DFT-LDA predicts that Hf2Pb3C3Sn2 [R3m] (at 2 GPa) has a relative volume change of -1.977 %.
DFT (PBEsol) gives HfSiC2 [P63mc] (at 5 GPa) a relative volume change of -2.688 %.
DFT (PBEsol) gives Au6CSi2 [P-62m] (at 8 GPa) a relative volume change of -7.153 %.
DFT (PBE) predicts that La2YLuO6 [#156] (3 GPa) has a relative volume change of -2.290 %.
DFT (PBE) gives AlNbO4 (aluminum niobate) [#115] (10 GPa) a relative volume change of -5.040 %.
DFT (PBE) predicts that SmHfSi [#139] (4 GPa) has a relative volume change of -5.366 %.
DFT (PBE) predicts that L10 MnNi [P4/mmm] (at 6 GPa) (remark: doubtful: the run may have ended in a false, metastable or unconverged electronic or spin state) has a relative volume change of -3.744 %.
DFT-LDA predicts that Co3Au3Sn2 [#160] (4 GPa) has a relative volume change of -2.865 %.
DFT (PBE) gives GeSi3 [R3m] (at 0.5 GPa) a relative volume change of -0.602 %.
r2SCAN+rVV10 predicts that Sn3C2Ge [#156] (2 GPa) has a relative volume change of -3.374 %.
DFT (r2SCAN) gives TiMo4Cr3N8 [#156] (8 GPa) a relative volume change of -2.143 %.
DFT (PBE) predicts that Mn2BiCl [#156] (3 GPa) has a relative volume change of -8.037 %.